First-principles data

Within r²SCAN+rVV10, W3MoTe6Se2 in P-6m2 is found to have an electrons per atom (filled shells, W 5d) of 5.1, a band centre from the valence band top (filled shells, W 5d) of -2.75 eV, an electrons per atom (filled shells, Mo 4d) of 5.5, a band centre from the valence band top (filled shells, Mo 4d) of -2.37 eV, an electrons per atom (filled shells, Te 5s) of 1.8 and a band centre from the valence band top (filled shells, Te 5s) of -11.40 eV.
Within DFT (r2SCAN), Zr3TaN2 in Cmcm is found to have an electrons per atom (filled shells, Zr 4d) of 2.8, a band centre from the Fermi level (filled shells, Zr 4d) of -2.43 eV, an electrons per atom (filled shells, Ta 5d) of 3.6, a band centre from the Fermi level (filled shells, Ta 5d) of -2.55 eV, an electrons per atom (filled shells, N 2p) of 4.0 and a band centre from the Fermi level (filled shells, N 2p) of -5.39 eV.
CsZnMoF6 in Imma was studied in r²SCAN+U, where its electrons per atom (filled shells, Cs 5p) equals 6.0, its band centre from the valence band top (filled shells, Cs 5p) equals -7.34 eV, its electrons per atom (filled shells, Zn 3d) equals 10, its band centre from the valence band top (filled shells, Zn 3d) equals -4.20 eV, its electrons per atom (filled shells, Mo 4d) equals 3.8 and its band centre from the valence band top (filled shells, Mo 4d) equals -2.63 eV.
Within DFT (r2SCAN), MgRu4Sn3 in I4/mmm is found to have an electrons per atom (filled shells, Ru 4d) of 7.7, a band centre from the Fermi level (filled shells, Ru 4d) of -1.93 eV, an electrons per atom (filled shells, Sn 5s) of 1.2, a band centre from the Fermi level (filled shells, Sn 5s) of -8.50 eV, an electrons per atom (filled shells, Sn 5p) of 2.6 and a band centre from the Fermi level (filled shells, Sn 5p) of -4.03 eV.